Fe13 Rh3 [P4/mmm]
functional: r²SCAN
ρ: 8.68 g/cm³
formation energy with respect to competing phases: 5 meV per atom
cohesive energy E$_{c}$: 4.93 eV/atom
D(E$_{F}$): 0.39 per eV per atom